DFT results

HSE06 predicts that the complex formed by a C antisite on the Si site and substitutional vanadium on the Si site in 4H-SiC (4H polytype, charge -1, spin 1, on the quasi-cubic site of Si and the quasi-cubic site of Si, about C1 symmetry, nucleus: Si with 4 C at 1.88 to 1.92 Å, 3.03 Å from the atom with the most spin) (remark: the isotropic part lacks core polarization) has a ²⁹Si Fermi contact term of -15.1 MHz and a ²⁹Si dipolar hyperfine coupling T (A∥ = a<sub>iso</sub> + 2T) of -0.77 MHz.